Simulation summary

Compound  Functional  Remark  Standard deviation over samples of the long-range migration barrier from the deepest site (charge +2) [eV]
oxygen vacancy, low-density amorphous InGaZnO4, 4.75 g/cc  HISS  a learned potential made the glass; not checked against measurements  0.20